We ran PET-OMAD-S (machine-learned potential) on MgCu₂SiS₄ (I4̄2m, tetragonal) and found that its formation energy from the elements is -0.8 eV per atom. We ran DFT-r2SCAN on Cu2HgSnSe2S2 (Fmm2) and found that its mixing energy relative to Cu₂HgSnSe₄ and Cu₂HgSnS₄ in the I4̄2m structure is 5.849 meV atom⁻¹. We ran DFT-PBEsol on a (100) film of InP (approximately 14 Å thick) and found that its ionization potential (IP) is 5.3 eV. We ran DFT-HSE06 on ordered Ga₀.₈Al₀.₂P₀.₆Sb₀.₄ (Cm, monoclinic) and found that its minimum atomic pair distance r_min is 2.356 angstrom.